DFT results

diamond cubic Si in Fd-3m, Si interstitial (Si_i), charge-state-specific ground-state geometry by HSE06 => change in formation energy at a hydrostatic volume change of -1.5% (charge 0) 115 meV, change in formation energy at a hydrostatic volume change of +1.5% (charge 0) -114 meV, change in formation energy at -2% biaxial strain in the (001) plane in the most favourable orientation (charge 0) 142 meV, change in formation energy at +2% biaxial strain in the (001) plane in the most favourable orientation (charge 0) -262 meV, change in formation energy at -1% strain under uniaxial stress along [110] in the most favourable orientation (charge 0) -4 meV, change in formation energy at +1% strain under uniaxial stress along [110] in the most favourable orientation (charge 0) -118 meV
InGaZnO4 in P2/m, Ga on Zn's site next to interstitial O, with its cations ordered, in its lowest form at each charge by HSE06 (remark: the pair may not be bound; not checked against measurements) => change in formation energy at a hydrostatic volume change of -1.5% (charge +1, Fermi level at the valence band top) 216 meV, change in formation energy at a hydrostatic volume change of +1.5% (charge +1, Fermi level at the valence band top) -212 meV, change in formation energy at -2% biaxial strain in the (001) plane (charge +1, Fermi level at the valence band top) 13 meV, change in formation energy at +2% biaxial strain in the (001) plane (charge +1, Fermi level at the valence band top) 1 meV, change in formation energy at -1% strain under uniaxial stress along [100] (charge +1, Fermi level at the valence band top) -17 meV, change in formation energy at +1% strain under uniaxial stress along [100] (charge +1, Fermi level at the valence band top) 17 meV
m-HfO2, N-Si pair (N_i–Si_Hf), charge-state-specific ground-state geometry by HSE06 (remark: not checked against measurements) => change in formation energy at a hydrostatic volume change of -1.5% (charge -1, Fermi level at the valence band top) 187 meV, change in formation energy at a hydrostatic volume change of +1.5% (charge -1, Fermi level at the valence band top) -149 meV, change in formation energy at -2% biaxial strain in the (001) plane (charge -1, Fermi level at the valence band top) 264 meV, change in formation energy at +2% biaxial strain in the (001) plane (charge -1, Fermi level at the valence band top) -372 meV, change in formation energy at -1% strain under uniaxial stress along [100] (charge -1, Fermi level at the valence band top) 79 meV, change in formation energy at +1% strain under uniaxial stress along [100] (charge -1, Fermi level at the valence band top) -74 meV
α-Al2O3 in R-3c, Fe substitutional on Al (Fe_Al), charge-state-specific ground-state geometry by HSE06 (remark: the supercell may bias an open shell's anisotropy; not checked against measurements) => change in formation energy at a hydrostatic volume change of -1.5% (charge +1, Fermi level at the valence band top) 13 meV, change in formation energy at a hydrostatic volume change of +1.5% (charge +1, Fermi level at the valence band top) -12 meV, change in formation energy at -2% biaxial strain in the (001) plane (charge +1, Fermi level at the valence band top) 70 meV, change in formation energy at +2% biaxial strain in the (001) plane (charge +1, Fermi level at the valence band top) 131 meV, change in formation energy at -1% strain under uniaxial stress along [100] in the most favourable orientation (charge +1, Fermi level at the valence band top) 2 meV, change in formation energy at +1% strain under uniaxial stress along [100] in the most favourable orientation (charge +1, Fermi level at the valence band top) 17 meV
3C-SiC in F-43m, Ni substitutional on Si (Ni_Si), charge-state-specific ground-state geometry by HSE06 (remark: not checked against measurements) => change in formation energy at a hydrostatic volume change of -1.5% (charge +1, Fermi level at the valence band top) 13 meV, change in formation energy at a hydrostatic volume change of +1.5% (charge +1, Fermi level at the valence band top) -15 meV, change in formation energy at -2% biaxial strain in the (001) plane in the most favourable orientation (charge +1, Fermi level at the valence band top) -95 meV, change in formation energy at +2% biaxial strain in the (001) plane in the most favourable orientation (charge +1, Fermi level at the valence band top) 26 meV, change in formation energy at -1% strain under uniaxial stress along [110] in the most favourable orientation (charge +1, Fermi level at the valence band top) 30 meV
ordered Hf0.5Zr0.5O2 in Pc, oxygen–hafnium divacancy (V_O–V_Hf), ordered alloy, ground-state structure in each charge state by HSE06 (remark: the supercell may bias an open shell's anisotropy; a doubtful electronic state; not checked against measurements) => change in formation energy at a hydrostatic volume change of -1.5% (charge -3, Fermi level at the valence band top) 134 meV, change in formation energy at a hydrostatic volume change of +1.5% (charge -3, Fermi level at the valence band top) -144 meV, change in formation energy at -2% biaxial strain in the (001) plane (charge -3, Fermi level at the valence band top) -8 meV, change in formation energy at +2% biaxial strain in the (001) plane (charge -3, Fermi level at the valence band top) -183 meV, change in formation energy at -1% strain under uniaxial stress along [100] (charge -3, Fermi level at the valence band top) -55 meV, change in formation energy at +1% strain under uniaxial stress along [100] (charge -3, Fermi level at the valence band top) 35 meV